First-principles data

Compound  Symmetry  Functional  Result
monoclinic Ba4Pt2Ag5  #10  DFT (r2SCAN)  real part of the dielectric function at 633 nm -0.57; imaginary part of the dielectric constant at a wavelength of 633 nm 11
orthorhombic GdNi  #63  DFT (r2SCAN)  elastic stiffness constant C11 96.3 GPa; elastic stiffness constant C12 56.8 GPa; elastic stiffness constant C13 66.6 GPa; elastic stiffness constant C22 88.8 GPa; elastic stiffness constant C23 71.4 GPa; elastic stiffness constant C33 104 GPa
Ca6MnO8  Fm-3m  r2SCAN+U  mean Bader effective charge Q_B of Ca 1.54 e; mean Bader effective charge Q_B of Mn 1.95 e; mean Bader effective charge Q_B of O -1.40 e
cubic PtIn7GeO8  #216  DFT (r2SCAN)  reflectance at 450 nm 27 %; reflectance at 550 nm 28 %; reflectance at 633 nm 32 %; reflectance at 650 nm 31 %
monoclinic Ba3Np2VO9  #9  r2SCAN+U  mean atomic volume 15.4 A^3/atom
triclinic C20H11F2NO2  #2  r2SCAN + SOC  r2SCAN gap with SOC 2.17 eV
Sc5HfIr6  Immm  DFT (r2SCAN)  energy width ΔE of the hyperbolic window 0.00 eV; mean interband ε″ (800–2500 nm) 33
V4AuGa  Cmmm  DFT (r2SCAN)  average Bader volume of V 12.2 Å³; average Bader volume of Au 21.9 Å³; average Bader volume of Ga 16.7 Å³